DFT results

With GAM, we obtain for the TaRuGe (11-20) surface [P-6m2] (8.5 Å thick film) a work function φ of 4.31 eV.

Calculations on the ZrNiGa (10-10) surface [P-62m] (5.9 Å thick film) with PBEsol yield a work function φ of 3.81 eV.

With HISS+SOC, we obtain for the (11-20) surface of Sr3NBi [P63/mmc] (7.2 Å film) a work function φ of 2.56 eV.

Calculations on the ScCoTiSi2 (010) surface [C2/m] (3.9 Å thick film) with r2SCAN yield a work function φ of 4.12 eV.

With TM, we obtain for the (001) surface of CoS2Cl2 [C2/m] (20.9 Å film) (remark: doubtful: a missing or small moment may come from starting with too little spin, or none) a work function φ of 5.84 eV.

With HSE06, we obtain for the Mg2LaZn4 (100) surface [I4/mmm] (10.4 Å thick film) a work function φ of 4.06 eV.

With optB88-vdW, we obtain for the (110) surface of Y8C4Bi [C2/m] (3.5 Å film) a work function φ of 1.67 eV.

Calculations on the PdAu2Al6 (001) surface [Immm] (12.6 Å thick film) with HSE06 yield a work function φ of 4.50 eV.

With v2-sregTM, we obtain for the CaLa2Te3 (10-10) surface [P-3m1] (7.8 Å thick film) a work function φ of 3.25 eV.

Calculations on a thin film exposing the (001) face of Nb2Cu (approximately 9 Å thick, with Cr on the outermost Nb sites) with LDA yield a work function φ of 4.13 eV.

With TM, we obtain for the PdAuAl4 (101) surface [P4/mmm] (6.9 Å thick film) a work function φ of 4.32 eV.

Calculations on the Pt2Ag3 (101) surface [I4/mmm] (8.3 Å thick film) with v2-sregTM yield a work function φ of 4.74 eV.

Calculations on the (111) surface of Sc2Ir6B [Fm-3m] (9.2 Å film) with HSE12s yield a work function φ of 5.16 eV.

With HSE06, we obtain for a thin film exposing the (110) face of MgMnAu2 (approximately 9 Å thick) a work function φ of 4.14 eV.

With HSE06, we obtain for the (11-20) surface of Y2InP [R-3m] (5.8 Å film) a work function φ of 3.17 eV.

With WC, we obtain for the Rh4PtAl5 (110) surface [P4/mmm] (6.2 Å thick film) a work function φ of 4.74 eV.

With r2SCAN, we obtain for the TiRuRhZn (110) surface [P4mm] (6.5 Å thick film) a work function φ of 4.69 eV.

With LDA, we obtain for a sheet of Zr3VS8 [R-3m] (1 layer) a work function φ of 6.17 eV.

With optPBE-vdW, we obtain for the (100) surface of PdAuAgIn [I-4m2] (4.2 Å film) a work function φ of 4.60 eV.

With PBEsol, we obtain for the Zr2Sn (100) surface [I4/mmm] (9.3 Å thick film) a work function φ of 3.90 eV.

With PBEsol, we obtain for a thin film exposing the (10-10) face of LaRhGa (film thickness ~12 Å, plane indexed on the ordered lattice, Y replacing the outermost La atoms) a work function φ of 3.17 eV.

With PBEsol, we obtain for the TiV2Mo (110) surface [Fm-3m] (6.5 Å thick film) a work function φ of 4.68 eV.

With MS1, we obtain for the (10-10) surface of SrPd2In [P63/mmc] (4.0 Å film) (remark: doubtful) a work function φ of 2.81 eV.

With vdW-DF3-opt2, we obtain for the B19 MoRh (100) surface (13.1 Å thick film) a work function φ of 5.00 eV.

With PBEsol, we obtain for a (110) film of RhCu4Al5 (about 9 Å thick ({310} on the underlying cubic axes)) a work function φ of 4.33 eV.

With vdW-DF-cx, we obtain for the (010) surface of Ru2CoNiGe4 [Cm] (5.6 Å film) a work function φ of 4.67 eV.

With PBEsol, we obtain for the Hf4NO (001) surface [P21/c] (14.0 Å thick film) a work function φ of 3.86 eV.

Calculations on the EuAgSeF (100) surface [P4/nmm] (10.2 Å thick film) with r2SCAN (remark: doubtful) yield a work function φ of 3.07 eV.

Calculations on the AgAuS2 (010) surface [C2/m] (3.6 Å thick film) with LDA yield a work function φ of 5.92 eV.

Calculations on the MgYRh4Sb2 (11-20) surface [R-3m] (8.9 Å thick film) with PBEsol yield a work function φ of 4.00 eV.

With HSE06, we obtain for the Zr2MoB6 (10-10) surface [P6/mmm] (13.9 Å thick film) a work function φ of 4.17 eV.

Calculations on the Ag2SbS3 (010) surface [Imm2] (11.8 Å thick film) with r2SCAN (remark: doubtful) yield a work function φ of 5.47 eV.